DFT results

Q: What does rev-vdW-DF2 give for TiNi austenite?
A: The spin moment of Ti is 0.00 μB and the spin moment of Ni is 0.00 μB.

Q: What does optB86b-vdW give for corundum-type Ti2O3 (R-3c)?
A: The spin moment of Ti is 0.00 μB.